Simulation summary

orthorhombic HfFeAl in Cmcm, no. 63 was studied in r2SCAN, where its E_form equals -0.39 eV atom⁻¹.